First-principles data

Formula & System & Functional & Remark & BE(Sb 3d5/2) relative to E$_{vac}$ of the surface prior to adsorption (single-line experimental calibration) [eV] \\
\hline
SiO$_{2}$(101) (α-cristobalite, single SiOH: 4.9 nm⁻²) & Sb atom (in C8H24GeO2SbSi2; bonded to Ge and 2 Si) of the adsorbed product of the step O-Ge(OMe)3* + Sb(SiMe3)3 → O-Ge(OMe)2(Sb(SiMe3)2)* + SiMe3(OMe) (earlier: Ge(OMe)4 binds at O-H and loses OMe as MeOH), 0.61 nm⁻² coverage & HSE06 ΔSCF on r2SCAN+rVV10 geometries & its lab check passed, but had no case like this; its calibration, in a metal, may not carry over; the product may have lower forms; less sure, as electrons probably drifted into a level that the hole pulls down & 534.08 \\